Simulation summary

- monoclinic hafnium dioxide, Cu interstitial defect, N↑ − N↓ equivalent to 1 μB at q = +2 and 0 μB at q = +1: HISS (remark: one vibration describes it poorly; the host also self-traps holes; such values missed their lab check) emission FWHM at 0 K for hole capture in charge state +1 0.39 eV